Calculations on Y migration by the vacancy mechanism in Ti2AlN (space group P63/mmc) (on Al's site, paired with a vacancy of Al) with r2SCAN (remark: this method missed its lab check; an upper bound; diffusion in real samples may be far faster) yield a diffusion activation energy at the equilibrium vacancy concentration, bulk Al reference of 3.69 eV.
Calculations on vacancy-mediated palladium diffusion in V₂AlC (space group P6₃/mmc, hexagonal) (on Al's site, paired with a vacancy of Al) with RPBE on r²SCAN geometries (remark: the same calculation in r2SCAN missed its lab check; diffusion in real samples may be far faster) yield a diffusion activation energy at the equilibrium vacancy concentration, bulk Al reference of 3.58 eV.
Calculations on vacancy-mediated lanthanum diffusion in NiAl (space group Pm-3m, cubic) (on Al's site, paired with a vacancy of Al, rich limits set by the pure elements or spontaneous vacancies, ignoring other compounds) with optB86b-vdW on r²SCAN geometries (remark: the same calculation in r2SCAN missed its lab check; diffusion in real samples may be far faster) yield an activation energy of diffusion with equilibrium vacancies, Ni-rich of 1.89 eV and an activation energy of diffusion with equilibrium vacancies, Al-rich of 2.95 eV.
With PBEsol on r²SCAN geometries, we obtain for vacancy-mediated magnesium diffusion in MoP (space group P-6m2, hexagonal) (on Mo's site, paired with a vacancy of Mo, rich limits set by the pure elements or spontaneous vacancies, ignoring other compounds) (remark: the same calculation in r2SCAN missed its lab check; a structure wasn't relaxed in its final electronic state; a saddle isn't fully relaxed; diffusion in real samples may be far faster) an activation energy of diffusion with equilibrium vacancies, Mo-rich of 6.31 eV and an activation energy of diffusion with equilibrium vacancies, P-rich of 4.79 eV.
Calculations on vacancy-mediated silicon diffusion in ScAl (space group Pm-3m, cubic) (on Al's site, paired with a vacancy of Al, rich limits set by the pure elements or spontaneous vacancies, ignoring other compounds) with r2SCAN (remark: this method missed its lab check; the whole cell distorts, so it may depend on the cell's size; an upper bound; diffusion in real samples may be far faster) yield an activation energy of diffusion with equilibrium vacancies, Sc-rich of 2.93 eV and an activation energy of diffusion with equilibrium vacancies, Al-rich of 3.91 eV.
With optB86b-vdW on r²SCAN geometries, we obtain for vacancy-mediated cadmium diffusion in NbN (space group P-6m2, hexagonal) (on N's site, paired with a vacancy of N, rich limits set by the pure elements or spontaneous vacancies, ignoring other compounds) (remark: the same calculation in r2SCAN missed its lab check; an upper bound; a structure wasn't relaxed in its final electronic state; diffusion in real samples may be far faster) an activation energy of diffusion with equilibrium vacancies, Nb-rich of 4.03 eV and an activation energy of diffusion with equilibrium vacancies, N-rich of 6.70 eV.
Calculations on Ag migration by the vacancy mechanism in TiTaN2 (space group I41/amd) (an ordered alloy, on N's site, paired with a vacancy of N) with PBEsol on r²SCAN geometries (remark: the same calculation in r2SCAN missed its lab check; diffusion in real samples may be far faster) yield an activation energy of diffusion with equilibrium vacancies, referenced to N₂ of 4.74 eV.
With r2SCAN, we obtain for vacancy-mediated gold diffusion in NbSi₂ (space group P6₂22, hexagonal) (on Nb's site, paired with a vacancy of Nb, rich limits set by the pure elements or spontaneous vacancies, ignoring other compounds) (remark: this method missed its lab check; an upper bound; diffusion in real samples may be far faster) an activation energy of diffusion with equilibrium vacancies, Nb-rich of 8.72 eV and an activation energy of diffusion with equilibrium vacancies, Si-rich of 7.12 eV.
With PBEsol on r²SCAN geometries, we obtain for Rh migration by the vacancy mechanism in MoSi2 (space group I4/mmm) (starting from Rh on Si's site and a vacancy of Si, whose lowest pair has Rh moved to Mo's site, rich limits set by the pure elements or spontaneous vacancies, ignoring other compounds) (remark: the same calculation in r2SCAN missed its lab check; may not be converged with the cell's size; an upper bound; diffusion in real samples may be far faster) an activation energy of diffusion with equilibrium vacancies, Mo-rich of 2.10 eV and an activation energy of diffusion with equilibrium vacancies, Si-rich of 3.00 eV.
With r2SCAN, we obtain for vacancy-mediated palladium diffusion in RhAl (space group Pm-3m, cubic) (on Rh's site, paired with a vacancy of Rh, rich limits set by the pure elements or spontaneous vacancies, ignoring other compounds) (remark: this method missed its lab check; an upper bound; diffusion in real samples may be far faster) an activation energy of diffusion with equilibrium vacancies, Rh-rich of 5.18 eV and an activation energy of diffusion with equilibrium vacancies, Al-rich of 3.40 eV.
With RPBE on r²SCAN geometries, we obtain for vacancy-mediated silver diffusion in Ni₂Si (space group Pnma, orthorhombic) (on Ni's site, paired with a vacancy of Ni, axes b < a < c, rich limits set by the pure elements or spontaneous vacancies, ignoring other compounds) (remark: the same calculation in r2SCAN missed its lab check; diffusion in real samples may be far faster) an activation energy of diffusion with equilibrium vacancies, Ni-rich of 2.03 eV and an activation energy of diffusion with equilibrium vacancies, Si-rich of 1.26 eV.
Calculations on vacancy-mediated silver diffusion in Ta₂AlC (space group P6₃/mmc, hexagonal) (on Al's site, paired with a vacancy of Al) with r2SCAN (remark: this method missed its lab check; diffusion in real samples may be far faster) yield a diffusion activation energy at the equilibrium vacancy concentration, bulk Al reference of 3.74 eV.
Calculations on vacancy-mediated platinum diffusion in Ni₂Al₃ (space group P-3m1, trigonal) (on Ni's site, paired with a vacancy of Ni, rich limits set by the pure elements or spontaneous vacancies, ignoring other compounds) with PBEsol on r²SCAN geometries (remark: the same calculation in r2SCAN missed its lab check; diffusion in real samples may be far faster) yield an activation energy of diffusion with equilibrium vacancies, Ni-rich of 4.60 eV and an activation energy of diffusion with equilibrium vacancies, Al-rich of 3.04 eV.
Calculations on vacancy-mediated rhodium diffusion in W (space group Im-3m, cubic) (on W's site, paired with a vacancy of W) with optB86b-vdW on r²SCAN geometries (remark: the same calculation in r2SCAN missed its lab check on differences between solutes) yield a Q with thermal equilibrium vacancies of 4.37 eV and a Q at fixed vacancy concentration of 1.09 eV.
Calculations on Pd migration by the vacancy mechanism in RhSi (space group Pnma) (on Rh's site, paired with a vacancy of Rh, axes b < a < c, rich limits set by the pure elements or spontaneous vacancies, ignoring other compounds) with optB86b-vdW on r²SCAN geometries (remark: the same calculation in r2SCAN missed its lab check; an upper bound; diffusion in real samples may be far faster) yield an activation energy of diffusion with equilibrium vacancies, Rh-rich of 5.45 eV and an activation energy of diffusion with equilibrium vacancies, Si-rich of 3.89 eV.
Calculations on vacancy-mediated rhenium diffusion in Ru₂Al₃ (space group I4/mmm, tetragonal) (on Al's site, paired with a vacancy of Al, rich limits set by the pure elements or spontaneous vacancies, ignoring other compounds) with RPBE on r²SCAN geometries (remark: the same calculation in r2SCAN missed its lab check; diffusion in real samples may be far faster) yield an activation energy of diffusion with equilibrium vacancies, Ru-rich of 2.46 eV and an activation energy of diffusion with equilibrium vacancies, Al-rich of 3.58 eV.
With PBEsol on r²SCAN geometries, we obtain for vacancy-mediated lanthanum diffusion in TaC (space group Fm-3m, cubic) (on Ta's site, paired with a vacancy of Ta, rich limits set by the pure elements or spontaneous vacancies, ignoring other compounds) (remark: the same calculation in r2SCAN missed its lab check; diffusion in real samples may be far faster) an activation energy of diffusion with equilibrium vacancies, Ta-rich of 8.43 eV and an activation energy of diffusion with equilibrium vacancies, C-rich of 8.00 eV.
With RPBE on r²SCAN geometries, we obtain for Si migration by the vacancy mechanism in MoC (space group P-6m2) (on Mo's site, paired with a vacancy of Mo, rich limits set by the pure elements or spontaneous vacancies, ignoring other compounds) (remark: the same calculation in r2SCAN missed its lab check; diffusion in real samples may be far faster) an activation energy of diffusion with equilibrium vacancies, Mo-rich of 7.55 eV and an activation energy of diffusion with equilibrium vacancies, C-rich of 7.18 eV.
Calculations on Rh migration by the vacancy mechanism in VN (space group P-6m2) (on V's site, paired with a vacancy of V, rich limits set by the pure elements or spontaneous vacancies, ignoring other compounds) with PBEsol on r²SCAN geometries (remark: the same calculation in r2SCAN missed its lab check; diffusion in real samples may be far faster) yield an activation energy of diffusion with equilibrium vacancies, V-rich of 7.17 eV and an activation energy of diffusion with equilibrium vacancies, N-rich of 4.42 eV.
With r2SCAN, we obtain for vacancy-mediated silver diffusion in ZrC (space group Fm-3m, cubic) (on C's site, paired with a vacancy of C, rich limits set by the pure elements or spontaneous vacancies, ignoring other compounds) (remark: this method missed its lab check; diffusion in real samples may be far faster) an activation energy of diffusion with equilibrium vacancies, Zr-rich of 3.29 eV and an activation energy of diffusion with equilibrium vacancies, C-rich of 4.43 eV.
With RPBE on r²SCAN geometries, we obtain for vacancy-mediated gallium diffusion in V₂N (space group P-31m, trigonal) (on V's site, paired with a vacancy of V, rich limits set by the pure elements or spontaneous vacancies, ignoring other compounds) (remark: the same calculation in r2SCAN missed its lab check; diffusion in real samples may be far faster) an activation energy of diffusion with equilibrium vacancies, V-rich of 4.78 eV and an activation energy of diffusion with equilibrium vacancies, N-rich of 3.50 eV.
With PBEsol on r²SCAN geometries, we obtain for vacancy-mediated aluminum diffusion in HfB₂ (space group P6/mmm, hexagonal) (on Hf's site, paired with a vacancy of Hf, rich limits set by the pure elements or spontaneous vacancies, ignoring other compounds) (remark: the same calculation in r2SCAN missed its lab check; may not be converged with the cell's size; an upper bound; a lower path may be missing; diffusion in real samples may be far faster) an activation energy of diffusion with equilibrium vacancies, Hf-rich of 10.69 eV and an activation energy of diffusion with equilibrium vacancies, B-rich of 7.46 eV.
Calculations on Mg migration by the vacancy mechanism in Zr (space group P63/mmc) (on Zr's site, paired with a vacancy of Zr) with PBEsol on r²SCAN geometries (remark: the same calculation in r2SCAN missed its lab check on differences between solutes) yield a Q with thermal equilibrium vacancies of 2.82 eV and a Q at fixed vacancy concentration of 0.64 eV.
With RPBE on r²SCAN geometries, we obtain for Rh migration by the vacancy mechanism in NiSi2 (space group Fm-3m) (on Ni's site, paired with a vacancy of Ni, rich limits set by the pure elements or spontaneous vacancies, ignoring other compounds) (remark: the same calculation in r2SCAN missed its lab check; an upper bound; diffusion in real samples may be far faster) an activation energy of diffusion with equilibrium vacancies, Ni-rich of 5.80 eV and an activation energy of diffusion with equilibrium vacancies, Si-rich of 4.86 eV.